Computed values

δ-ULu₆O₁₂ / a fit to the RPA's screening (on r²SCAN's bands) / inverse range of the screening: 1.45 Å⁻¹
ordered Sn₀.₇₅Ge₀.₂₅O₂(001) slab (Immm, No. 71) / DFT (r2SCAN) / ionization potential: 7.8 eV
GaBiO₃ (R3c, No. 161) / r²SCANh / static dielectric constant: 36
ZnHf₃N(130) slab (Cmcm, No. 63) / DFT (r2SCAN) / work function: 3.9 eV
scheelite-type MoSrO₄ (I4₁/a, No. 88) / r²SCAN with independent particles and HSE06's gap, at 589 nm / birefringence at 589 nm, if that lies below the direct gap: 0.047 / refractive index at 589 nm, if that lies below the direct gap: 2.02
HfTe₄ (P2₁/m, No. 11) / optB86b-vdW / magnetic moment: 0.0 μB/atom
Ga₂TeSe₂ (I4₁md, No. 109) / r²SCAN+rVV10 / formation energy: -0.6 eV/atom
SrMgCoN2 (C2/m) / Boltzmann equation in r²SCAN (remark: without scattering by spins) / ratio of the best direction's lattice thermal conductivity to the worst's at 300 K by the Boltzmann equation in r2SCAN: 1.51 / lattice thermal conductivity in its worst direction at 300 K by the Boltzmann equation in r2SCAN: 6.62 W/(m K) / mean lattice thermal conductivity in r2SCAN at 300 K: 8.19 W/(m K)
ZnIn2Se4 (P-3m1), temperature: 300 / HSE06+D3 / lattice thermal conductivity in its best direction at 300 K by the Boltzmann equation in HSE06: 4.98 W/(m K) / mean lattice thermal conductivity with one isotope of each element at 300 K by the Boltzmann equation in HSE06: 3.69 W/(m K) / share of the heat-carrying phonons' scattering that is by four-phonon collisions at 300 K by the Boltzmann equation in HSE06: 11.6 % / free path beyond which half of the heat is carried at 300 K by the Boltzmann equation in HSE06: 35.4 nm / lattice thermal conductivity along a at 300 K by the Boltzmann equation in HSE06: 4.98 W/(m K) / lattice thermal conductivity along b at 300 K by the Boltzmann equation in HSE06: 4.98 W/(m K)
GaAgPt₂ (P4/mmm, No. 123) / DFT (r2SCAN) / shear modulus: 57 GPa / Young's modulus: 155 GPa
BiAl₂P (I4̄2d, No. 122) / HSE06+D3 / magnetic moment: 0.0 μB/atom
TiNa₄O₄ (P1̄, No. 2) / hybrid DFT (HSE06) / volume: 14 Å³/atom
Si-I / time-dependent r²SCAN / main peak of electron energy loss by TDDFT: 16.9 eV
Ta5Mo3 (P4/mmm) / DFT (r2SCAN) / volume: 17 Å³/atom
hcp Y (P63/mmc) / DFT (r2SCAN) / shear modulus: 28 GPa / Young's modulus: 69 GPa [lab value: shear modulus = 25.5 GPa (α), Young's modulus = 63.5 GPa (hcp, 298 K)]
Bi₄Hf₅ (I4/m, No. 87) / r²SCAN+rVV10 / largest atomic moment: 0.43 μB / magnetisation: 0.10 T / size of the spin polarisation at Fermi level: 16 %